compound, theory, remark, BDE at 298 K [kJ mol⁻¹]
gas-phase reaction Ta(tBu)F4 → TaF4 + tBu, r2SCAN-D4//PBE0-D3(BJ), -, 231.3
gas-phase reaction Y(vinyl)3 → Y(vinyl)2 + vinyl, r2SCAN-D4//PBE0-D3(BJ), not checked against measurements, 321.3